Computed values

Task: estimate the r²SCAN result for BaPdP (space group P213).
Answer: absorption cross section per particle volume (C_abs/V) for a small sphere immersed in water, 400 to 700 nm 16 μm²/μm³ and absorption cross section per particle volume (C_abs/V) for a small sphere immersed in water, 700 to 1350 nm 8.2 μm²/μm³